transition-state theory on rev-vdW-DF2//r²SCAN+rVV10 predicts that the reaction Ru(tmm)(CO)3 → Ru(tmm)(CO)2* + CO (Ru(tmm)(CO)3 = tricarbonyl(trimethylenemethane)ruthenium) at a full inhibitor layer of (3-aminopropyl)triethoxysilane (bound by APTES + H* → SiC7H18NO2* + C2H6O; 1.4 per nm²), less one molecule per cell, on OH-terminated amorphous SiO2 (4.1 OH nm⁻²) (surface cell area 1.45 nm², p = 10 Pa) (remark: not checked against measurements; one patch of a glass that a learned potential made; the slab has a lower form; with estimated vibrations) has a log10 of the net rate per site in s⁻¹ at 150 °C, ignoring competing reactions of -14.8, a log10 of the net rate per site in s⁻¹ at 250 °C, ignoring competing reactions of -12.3 and a log10 of the net rate per site in s⁻¹ at 350 °C, ignoring competing reactions of -10.6.